Computed values

Bi3AsTe3 (P21/m) | r2SCAN with spin-orbit coupling | Eg (r2SCAN+SOC) 0.00 eV